Calculated properties

Formula & Space group & System & Method & Average Ca-site bond length (6 nearest neighbors) [Å] \\
\hline
CaGa₂H₂ & P3̄m1 & with the lattice vectors of BaGa₂H₂ & DFT-r2SCAN & 2.669 \\